DFT results

Au3In5Sn in Imm2, (100) surface, 9.2 Å film
functional: DFT (r2SCAN)
work function: 4.3 eV

Al2Cu, (010)-oriented film, approximately 8 Å thick, {110} in cubic notation, with ruthenium replacing the outermost copper
functional: rev-vdW-DF2
work function: 4.4 eV

La3Cu(100) slab in Imm2, 7.2 Å thick
functional: DFT (r2SCAN)
work function: 2.9 eV

CaZn3Al(100) slab in I4mm, 6.2 Å thick
functional: HSEsol
work function: 3.8 eV

rhombohedral Ni3Se2 in R32, (0001) surface, 19.0 Å film
functional: hybrid DFT (HSE06)
work function: 5.4 eV

Au2In3(0001) slab in P63/mmc, 13.2 Å thick
functional: DFT (PBEsol)
work function: 3.9 eV

Rh4Ni3Ge in I4/mmm, (100) surface, 3.8 Å film
functional: DFT (PBEsol)
work function: 5.0 eV

Mg4Cu5Zn in P4/mmm, (110) surface, 4.4 Å film
functional: DFT (PBEsol)
work function: 3.6 eV

SrAu2ZnSn(100) slab in I-4m2, 6.6 Å thick
functional: r2SCAN+SOC
work function: 3.8 eV

Mg2Ir3Sb, (10-10) film, about 8 Å thick (on the ordered crystal's own axes), with Cd for the outermost Mg
functional: DFT (r2SCAN)
work function: 4.6 eV

YAl(110) slab in Pm-3m, 7.6 Å thick
functional: HSEsol
work function: 3.8 eV

α-ZrSi(110) slab, 6.6 Å thick
functional: DFT-LDA
work function: 4.2 eV

MnCoGe in P63/mmc, (10-10) surface, 7.0 Å film
functional: DFT-LDA
work function: 4.9 eV

Ti3SiC(001) slab in Pnma, 17.6 Å thick
functional: HISS
work function: 4.1 eV

BaPdP(100) slab in I41md, 10.9 Å thick
functional: DFT (PBEsol)
work function: 3.0 eV

Zr4PtCu(110) slab in P4/mmm, 9.3 Å thick
functional: DFT (PBEsol)
work function: 3.8 eV

Co3PdNi(010) slab in Cmcm, 11.2 Å thick
functional: DFT (r2SCAN)
work function: 4.4 eV

Ba3Mg4La(110) slab in P4/mmm, 14.6 Å thick
functional: r2SCAN+D3(BJ)-ATM
work function: 2.6 eV

Ta2NiS4 in P-3m1, 2D form, N = 2 layers
functional: DFT-LDA
remark: doubtful
work function: 5.8 eV

Hf2TiN(010) slab in Immm, 4.1 Å thick
functional: DFT (PBEsol)
work function: 3.4 eV

Sr2PdGa10(101) slab in I4/mmm, 4.3 Å thick
functional: r2SCAN+rVV10
work function: 3.9 eV

YbIr, (110)-oriented film, ≈12 Å thick, Ir → Ag substitution at the outermost Ir sites
functional: r2SCAN+SOC
work function: 3.4 eV

Nb5Te4(101) slab in I4/m, 10.3 Å thick
functional: SOGGA
work function: 4.1 eV

Ni2Al5(001) slab in C2/c, 13.2 Å thick
functional: DFT (PBEsol)
work function: 4.5 eV